DFT results

With r²SCAN, we obtain for a dilute Zn solute in delta′-NbN (P63/mmc) a solution energy of Zn on the Nb site of 1.83 eV, a ΔH$_{sol}$(Zn on Nb site) at saturation of 1.83 eV, a volume change per Zn atom substituting for Nb of -0.9 Å3 and a binding energy E$_{bind}$ of the Zn–vacancy pair (Zn on the Nb sublattice) of 0.39 eV.